[PBEsol] uncovered (0001) face of ruthenium, band of the up-and-down vibration of H bonded to three Ru (the lower in wavenumber of 2 such; one mode per cell) at the reacting site after the step SiH2* → SiH* + H* (earlier: SiH4 dissociates at its bond to H, then the fragment gives H to the face), lateral cell size 1.0 nm² (remark: not checked against measurements; one H had left the Si atom beforehand, which the equation doesn't show; the product may have lower forms): infrared intensity (per cell, field normal to the surface) = 0.0 km/mol
[LAK with a full core hole on r²SCAN geometries] amorphous ternary oxide containing gallium and zinc in a mole ratio of 1 to 5, O atom (neighbours Zn at 1.84 Å (which has 3 O), Zn at 1.89 Å (4 O), Zn at 1.94 Å (4 O); 2.89 Å from the defect) at an O vacancy (charge 0; the missing O was bonded to 1 Ga and 2 Zn; nearest metals Ga at 1.6 Å, Zn at 1.7 Å, Zn at 2.4 Å, Zn at 2.8 Å and Zn at 2.8 Å) (remark: such values missed their lab check; a learned potential made the glass): shift of the onset of the O K-edge absorption (relative to the same atom without the defect) = -0.38 eV, shift of the centroid of the O K-edge absorption (relative to the same atom without the defect) = 0.02 eV
[rev-vdW-DF2] reaction Ni(EtCp)2* → Ni(EtCp)* + (EtCp)* on Al/Ni-terminated NiAl(110) precovered with 4.9 C2H5 per nm², simulation cell of 1.64 nm² in the surface plane (remark: this method missed its lab check on clean surfaces' barriers; only an estimate, as no saddle converged; the clean surface's value is doubtful): energy of the transition state less that on the clean surface, both relative to the gas = 1.20 eV
[rev-vdW-DF2] MoO2(acac)2 adsorbed on Mo(110) precovered with 4.6 NH per nm², 1.75 nm² cell, acac: acetylacetonate: net Bader charge on the adsorbate = -2.56 e, work function change on adsorption = -0.34 eV, highest harmonic wavenumber of the adsorbate = 3098 cm-1
[DD-PBE0 on HSE06 geometries] wurtzite gallium nitride, defect pair of interstitial fluorine and a manganese substitutional on gallium, charge 0, spin 3/2, about Cs symmetry, nucleus: Ga with 4 N at 1.93 to 1.96 Å, 3.19 Å from the atom with the most spin, mean of 2 alike: quadrupole coupling eQVzz/h of ⁶⁹Ga = 7.31 MHz, net spin on the atom (in its Voronoi cell) = 0.003 electrons
[r2SCAN] amorphous ternary oxide containing gallium and zinc in a mole ratio of 1 to 1, O atom (bonded to 1 Ga and 2 Zn; 2.89 Å from the defect) at an O vacancy (charge 0; the missing O was bonded to 2 Ga and 1 Zn; nearest metals Ga at 1.5 Å, Ga at 1.6 Å, Zn at 2.3 Å, Zn at 3.3 Å and Ga at 3.6 Å) (remark: such values missed their lab check; a learned potential made the glass): quadrupole coupling C_Q of ¹⁷O = 5.88 MHz, field-gradient asymmetry η = 0.52
[HSE06] orthorhombic Sb2Se3 [Pnma], interstitial As, with the pure elements as reservoirs (remark: a lower state may be missing; not checked against measurements): formation energy with Fermi level in mid gap = 1.38 eV, most stable charge with Fermi level in mid gap = 3 e, formation energy with Fermi level at valence band top (charge +3) = -0.78 eV, formation energy with Fermi level at valence band top (charge +1) = 0.67 eV, formation energy with Fermi level at valence band top (charge -1) = 2.45 eV, formation energy with Fermi level at valence band top (charge -3) = 5.09 eV
[HSE06] MgZn7Se8 [F-43m], Pt on Zn's site, an ordered alloy, on the 4b site with 4 Se neighbours at a mean 2.47 Å (remark: spin-orbit coupling matters here, and is left out; less sure for a partly filled d or f shell; a charge may not be stable; the host's gap may be too narrow): transition level above valence band (-1/-2) = 2.46 eV, transition level below conduction band (-1/-2) = 0.03 eV
[RPBE//rev-vdW-DF2] SiH3N(CH3)2* → SiH2N(CH3)2* + H* over RuSi(110) in the CsCl structure type, Ru/Si-terminated, carrying 6.2 CO/nm², simulation cell of 0.97 nm² in the surface plane (remark: the surface itself rearranges; an adsorbed state may be short-lived; the reactant is unbound in this method, so this means little): activation barrier from the adsorbed reactant = 0.61 eV
[harmonic transition-state theory on rev-vdW-DF2] reaction SiH3* → SiH2* + H* on Si-terminated IrSi(011) (axes b < a < c) precovered with 15.3 Si per nm², simulation cell of 1.57 nm² in the surface plane (remark: this method missed its lab check on clean surfaces' barriers; the surface itself rearranges; the layer is metastable): log10 of the backward rate constant in s⁻¹ (300 °C, per site at unit coverages) = 1.1
[r²SCAN on r²SCAN+rVV10 geometries] densified SiO2 glass, reaction Si-O + NH3 → Si-NH2 + H-O of one molecule with one Si-O bond, typical-bond average, N = 3 (remark: barely checked against measurements; the glass is a bond-switching model; probably about 0.2 eV too low, to judge by coupled cluster on molecules; at some sites the attacked bond doesn't fully break; at some sites a higher saddle may lie on the way; at some sites it includes the molecule's move from another atom, where it may react more easily): activation barrier (from the molecule's lowest state beside the bond) = 2.15 eV
[r²SCAN ΔSCF on r²SCAN+rVV10 geometries] hydroxylated (0001) slab of hexagonal La2O3 (OH coverage: 10.0 nm⁻²), C atom (in C6H18N3Ta; bonded to 3 H and N; one of 6 alike) of the adsorbed product of the step O-H* + O-Ta(NMe2)4* → (O)2Ta(NMe2)3* + HNMe2 (earlier: Ta(NMe2)5 binds at O-H and loses NMe2 as HNMe2), surface concentration Γ = 0.83 nm⁻² (remark: its lab check passed, but had no case like this; one of several forms of this termination; the surface is metastable, as it has a lower form; the product may have lower forms; a little less sure, as it converged slowly): core-level C 1s binding energy (from the vacuum level of the adsorbate-free surface, calibrated to one measured line) = 289.08 eV
[TASK on r²SCAN+rVV10 geometries] a shorted capacitor of wurtzite Al0.86Sc0.14N (0001) between Ir(111) electrodes, 8 cation planes thick, ordered alloy with zigzag chains of the rarer cation, fcc Ir strained to fit the film, abrupt single-domain model (remark: the same calculation in r2SCAN+rVV10 missed its lab check; includes any change in the interface's bonding): change in the electron barrier on polarization switching (pointing away from the electrode minus toward it) = -0.31 eV
[HSE06] amorphous In-Ga-O (In:Ga = 3:1) containing one interstitial O2 molecule, mean over sites next to voids (remark: a learned potential made the glass; not checked against measurements, and a related check on crystals missed): effective correlation energy U = 0.32 eV
[HISS] wurtzite beryllium oxide, interstitial hydrogen, spin-polarized, total moment 0 μB at charge state +1 and 1 μB at charge state 0, not the lowest-energy structure but a metastable one at charge state 0 (remark: one charge is never the lowest (negative U); this method missed its lab check): transition level above valence band (+1/0) = 7.69 eV, transition level below conduction band (+1/0) = 3.16 eV
[r2SCAN] zirconium nitride (ZrN) [Fm-3m, #225], calcium diffusing by the vacancy mechanism, substitutional on the Zr site, paired with V_Zr (remark: not checked against measurements): solute-vacancy binding energy (positive if they attract) = 0.02 eV
[DD-PBE0 on HSE06 geometries] baddeleyite (zirconia), defect pair of a nitrogen substitutional on oxygen and a calcium substitutional on zirconium, charge +2, spin 1/2, on the O site with 3 Zr at a mean 2.09 Å, about C1 symmetry, nucleus: O with 1 N at 1.33 Å, 2 Zr at 2.22 to 2.49 Å and 1 Ca at 2.30 Å, 1.33 Å from the atom with the most spin: isotropic ¹⁷O hyperfine coupling a = -17.1 MHz, axial ¹⁷O hyperfine coupling b (A∥ = a + 2b) = -32.8 MHz, quadrupole coupling eQVzz/h of ¹⁷O = -11.7 MHz, net spin on the atom (in its Voronoi cell) = 0.178 electrons
[r2SCAN] Hf diffusion along the coincidence interface of Rh(111) with O-terminated α-quartz SiO2(0001), matched at 13:4 surface cells, rotated by 13.9°, SiO2 strained by -1.5% and -1.5% (remark: this method missed its lab check; an idealized interface; metastable, as the host can rebuild around the defect): segregation energy from its most stable site in bulk Rh (negative if bound) = -2.53 eV
[optB88-vdW//rev-vdW-DF2] reaction Ir(EtCp)(CO)2* → Ir(EtCp)(CO)* + CO* on Ir(111) precovered with 5.6 CO per nm², simulation cell of 1.61 nm² in the surface plane (remark: the same calculation in rev-vdW-DF2 missed its lab check on clean surfaces' barriers): activation barrier from the adsorbed reactant = 0.09 eV
[G0W0@ωB97X-D3(BJ)//ωB97X-D3(BJ)] gaseous GaMe(NMe3), name: methyl(trimethylamine)gallium (remark: not checked against measurements): binding energy of occupied level 14 (counted from the highest, with levels of like energy grouped) = 24.6 eV, binding energy of occupied level 15 (counted from the highest, with levels of like energy grouped) = 29.2 eV
[r2SCAN] amorphous In-Ga-Zn oxide (In:Ga:Zn = 2:1:3), O atom (bonded to 2 In and 2 Zn; 2.54 Å from the defect) at interstitial H (charge -1; as H on metal; nearest metals In at 1.9 Å, In at 2.5 Å, In at 2.5 Å, Zn at 2.5 Å and Ga at 2.7 Å) (remark: such values missed their lab check; a learned potential made the glass; usually not the lowest form at this charge): quadrupole coupling C_Q of ¹⁷O = 1.99 MHz, field-gradient asymmetry η = 0.77
[PBEsol on r²SCAN geometries] tantalum hemicarbide (Ta2C) [P-3m1, #164], lanthanum diffusing by the vacancy mechanism, substitutional on the Ta site, paired with V_Ta (remark: not checked against measurements; activation energies built on it missed their lab check): migration barrier (within the (001) plane) = 4.84 eV, upper bound on the migration barrier (in all three dimensions) = 6.91 eV, top of the highest hop in which the guest moves (above the lowest guest-vacancy pair) = 4.84 eV
[r²SCAN molecular dynamics] reconstructed bare m-HfO2 (001), with O swapped for 2 F at 5.7 nm⁻², recoil ejection of HfF4 from the surface, outward kick normal to the surface on all of HfF4 including shared ligands, 3 Hf-O and 3 F-Hf bonds to the surface, Hf 1.69 Å below the highest atom, A = 1.06 nm², T = 0 K (remark: not checked against measurements): outward kinetic energy left to the HfF4 once it has escaped (estimated after a recoil of 12.53 eV) = 2.09 eV, outward kinetic energy left to the HfF4 once it has escaped (estimated after a recoil of 15.24 eV) = 5.33 eV
[r²SCAN+rVV10//rev-vdW-DF2] the reaction Al(C2H5)(acac)* → Al(acac)* + C2H5* on Al/Cu-terminated θ-CuAl2(101), acac: acetylacetonate (remark: this method puts whole depositions too far uphill): reaction energy (each species adsorbed separately) = 0.52 eV